First-principles data

At the HSE06 level, La3Bi9O16(NO3)4 [Pmm2] shows a computed band gap including spin-orbit coupling of 2.66 eV, a ρ of 7.13 g cm⁻³ and a formation energy with respect to competing phases of -21 meV/atom.